Computed values

At the r2SCAN+rVV10 level, Fe4HfZr (space group No. 216) (uniaxially strained by +2% along [001]) shows a DOS within ~0.2 eV of EF of 0.532 states/eV per atom, a spin polarization P close to the Fermi level of 3.10 %, a largest on-site spin moment of 2.476 Bohr magnetons, an orbital magnetic moment of the most magnetic element of 0.048 Bohr magnetons, an energy relative to the unstrained structure of 3.598 meV per atom and a longitudinal stress in uniaxial tension (+) or compression (−) of 3.968 GPa.
At the HSE06 level, CsF5KMoO (space group No. 44) (-2% isotropic strain within the (010) plane) shows a theoretical bandgap energy of 3.39 eV.
At the PBEsol+DMFT level, Ir3Fe (space group Cmcm) (+2% biaxial strain in the (001) plane) shows a largest long-lived d-shell local moment in the paramagnetic state of 1.194 Bohr magnetons, a largest instantaneous d-shell magnetic moment of 2.170 Bohr magnetons and a quasiparticle mass enhancement factor m*/mb of 1.663.
According to PET-OMat-S (machine-learned potential), AsCoFe (space group No. 129) (remark: without LO-TO splitting) has a highest phonon wavenumber at q = 0 (without LO–TO splitting) of 307 cm-1.